Calculated properties

[MACE-MPA-0 (machine-learned potential)] BiGdPd (F-43m, #216): heat of formation = -0.95 eV per atom
[HISS] AlNbPd5 (P4/mmm, #123): electronic density of states near the Fermi level (within about 0.4 eV) = 0.234 states/eV per atom